DFT results

Within r²SCAN, La2O5Sr2 (R-3m, rhombohedral) is found to have an electronic dielectric constant of 3.97, a minimum optical phonon frequency at q = 0 of 68 cm-1 and a highest optical phonon frequency for q → 0 including the nonanalytic term of 544 cm-1.